compound & case & method & net spin magnetization summed over all Ga sites [electrons] & net spin magnetization summed over all Li sites [electrons] & net spin magnetization summed over all Mn sites [electrons] & net spin magnetization summed over all N sites [electrons] \\
\hline
alpha-GaN & Mn_Ga-Li_i associate, q = 0, S = 5/2, approximate Cs symmetry & PBEsol on HSE06 geometries & 0.17 & 0.04 & 4.29 & 0.49 \\